Computed values

Calculations on LiPtNiGa in F-43m with DFT-r2SCAN yield a wavenumber of the lowest-lying optical phonon at the Brillouin zone centre (negative if imaginary) of 149.9 1/cm.
With rVV10, we obtain for C24H18N6 in P-1 (pressurized to 1.5 GPa) (remark: doubtful: the cell isn't fully relaxed) a wavenumber of the lowest-lying optical phonon at the Brillouin zone centre (negative if imaginary) of 53.48 1/cm.
With SevenNet-l3i5 (machine-learned potential), we obtain for ordered ScP0.8Sb0.2 in R-3m a wavenumber of the lowest-lying optical phonon at the Brillouin zone centre (negative if imaginary) of 58.29 1/cm.
With DFT-r2SCAN, we obtain for 21H-SiC in P3m1 (-3% biaxial strain in the (0001) plane) a wavenumber of the lowest-lying optical phonon at the Brillouin zone centre (negative if imaginary) of 45.82 1/cm, an average high-frequency dielectric constant of 6.501, a directionally averaged long-wavelength refractive index of 2.550 and a birefringence n∥ − n⊥ relative to the optic axis of 0.081. Experiment gives unstrained SiC (hexagonal (synthetic moissanite), P63mc) a size of the birefringence of 0.043 (single crystal, at 589 nm). Experiment gives unstrained SiC (α) an electronic permittivity of 6.7 (from n squared). Experiment gives unstrained SiC (α, 6H, P63mc) a refractive index of 2.67.
With PET-OMat-S (machine-learned potential), we obtain for the Ti-Ni compound TiNi3 in P21/m a wavenumber of the lowest-lying optical phonon at the Brillouin zone centre (negative if imaginary) of 101.5 1/cm.
Calculations on Ba3SnO4 in Amm2 with DFT-PBEsol yield a wavenumber of the lowest-lying optical phonon at the Brillouin zone centre (negative if imaginary) of -245.0 1/cm, a photon energy at which the absorption coefficient reaches 10 μm⁻¹ of 2.663 eV, a reflectivity R(λ = 589 nm) of 20.56 %, a refractive index at a wavelength of 589 nm of 2.659, a k at 589 nm of 0.000 and a refractive index at a wavelength of 193 nm of 2.076.
With HSEsol, we obtain for the Sr-Sc-Pt-Ga compound SrScPt2Ga2 in P-3m1 a wavenumber of the lowest-lying optical phonon at the Brillouin zone centre (negative if imaginary) of 64.13 1/cm.
With MACE-MPA-0 (machine-learned potential), we obtain for the Hf-Ti-Fe compound Hf2Ti3Fe in R-3m a wavenumber of the lowest-lying optical phonon at the Brillouin zone centre (negative if imaginary) of 57.14 1/cm.
With MACE-MPA-0 (machine-learned potential), we obtain for the Mn-Ga-Al compound MnGaAl2 in I4/mmm a wavenumber of the lowest-lying optical phonon at the Brillouin zone centre (negative if imaginary) of 150.1 1/cm.
With PET-OMat-S (machine-learned potential), we obtain for Sc4AsP3S8Se8 in C2 a wavenumber of the lowest-lying optical phonon at the Brillouin zone centre (negative if imaginary) of -42.20 1/cm.
Calculations on Ta3FePt in Cmme with EAM (force field) yield a wavenumber of the lowest-lying optical phonon at the Brillouin zone centre (negative if imaginary) of 23.35 1/cm.
Calculations on the yttrium tungsten copper oxide YW4Cu3O12 in Im-3 with DFT-PBEsol yield a wavenumber of the lowest-lying optical phonon at the Brillouin zone centre (negative if imaginary) of 35.91 1/cm.
Calculations on plutonium disilicide in P6/mmm with DFT (LDA) (remark: not the ground state) yield a wavenumber of the lowest-lying optical phonon at the Brillouin zone centre (negative if imaginary) of 121.3 1/cm.
With SevenNet-0 (machine-learned potential), we obtain for the lanthanum bismuth aluminum oxide LaBiAl2O6 in P4/mmm a wavenumber of the lowest-lying optical phonon at the Brillouin zone centre (negative if imaginary) of -137.8 1/cm.
Calculations on the Ag-Cu compound Ag7Cu in I4/mmm with EAM (force field) yield a wavenumber of the lowest-lying optical phonon at the Brillouin zone centre (negative if imaginary) of 80.28 1/cm.
With r2SCAN+D4, we obtain for C4H8N10S8 in P-1 a wavenumber of the lowest-lying optical phonon at the Brillouin zone centre (negative if imaginary) of 39.72 1/cm, an average high-frequency dielectric constant of 4.822 and a directionally averaged long-wavelength refractive index of 2.196.
Calculations on the lanthanum iridium boride LaIr3B in Pm-3m with DFT-PBEsol yield a wavenumber of the lowest-lying optical phonon at the Brillouin zone centre (negative if imaginary) of 58.18 1/cm, a reflectivity R(λ = 589 nm) of 48.67 %, a refractive index at a wavelength of 589 nm of 4.150, a k at 589 nm of 2.412, a refractive index at a wavelength of 193 nm of 1.540 and a k at 193 nm of 2.626.
Calculations on ZrTi3Si3Ge in Pm with PET-MAD-S 1.6 (machine-learned potential) yield a wavenumber of the lowest-lying optical phonon at the Brillouin zone centre (negative if imaginary) of 133.1 1/cm.
Calculations on ZrTiS4 in I-4 with DFT-PBEsol yield a wavenumber of the lowest-lying optical phonon at the Brillouin zone centre (negative if imaginary) of 73.75 1/cm, an average high-frequency dielectric constant of 6.702 and a directionally averaged long-wavelength refractive index of 2.589.
With DFT-PBEsol, we obtain for the cadmium chromium titanium oxide CdCr2TiO6 in R3 a wavenumber of the lowest-lying optical phonon at the Brillouin zone centre (negative if imaginary) of 108.0 1/cm.
With PET-OMat-S (machine-learned potential), we obtain for Pb3Sn3S2Te4 in P4mm a wavenumber of the lowest-lying optical phonon at the Brillouin zone centre (negative if imaginary) of -114.7 1/cm.
With PET-MAD-S 1.6+D3(BJ) (machine-learned potential), we obtain for MgBePbGeAs4 in C2 a wavenumber of the lowest-lying optical phonon at the Brillouin zone centre (negative if imaginary) of 38.84 1/cm.
Calculations on GaCuSO in R3m with DFT-PBEsol yield a wavenumber of the lowest-lying optical phonon at the Brillouin zone centre (negative if imaginary) of 79.19 1/cm.
With MACE-MPA-0 (machine-learned potential), we obtain for Ca2MnBiO6 in C2/m a wavenumber of the lowest-lying optical phonon at the Brillouin zone centre (negative if imaginary) of -59.91 1/cm.